DFT results

Crystal; Symmetry; Theory; Shear modulus [GPa]; Young's modulus [GPa]
Ti7MoC16O48; P-1; r2SCAN; 28; 68